Q: What does DFT-LDA give for NiCo3 in Pm-3m (4.5 GPa)?
A: The lowest optical phonon at the zone centre (negative if imaginary) is 201.7 cm⁻¹.

Q: What does SG4 give for W3SiGe5 in C2?
A: The lowest optical phonon at the zone centre (negative if imaginary) is 114.1 cm⁻¹.

Q: What does PET-OMat-S (machine-learned potential) give for VTiZrN3 in P312?
A: The lowest optical phonon at the zone centre (negative if imaginary) is 152.6 cm⁻¹.

Q: What does DFT (PBEsol) give for TaMo6 in R-3m (-2% biaxial strain in the (0001) plane)?
A: The lowest optical phonon at the zone centre (negative if imaginary) is 156.5 cm⁻¹.

Q: What does hybrid DFT (HSE06) give for CuV in P4/mmm (at the lattice parameters of VPt)?
A: The lowest optical phonon at the zone centre (negative if imaginary) is 186.5 cm⁻¹.

Task: estimate the rVV10 result for Ni5PTe2 in I4/mmm.
Answer: lowest optical phonon at the zone centre (negative if imaginary) 49.93 cm⁻¹

Q: What does DFT-LDA give for PbAt2 in P63mc (+2.4% uniaxial strain along [11-20], other dimensions held)?
A: The lowest optical phonon at the zone centre (negative if imaginary) is 12.85 cm⁻¹.

Q: What does PET-OMAD-S (machine-learned potential) give for Zn2HgMg2Te5 in R3m?
A: The lowest optical phonon at the zone centre (negative if imaginary) is 15.55 cm⁻¹.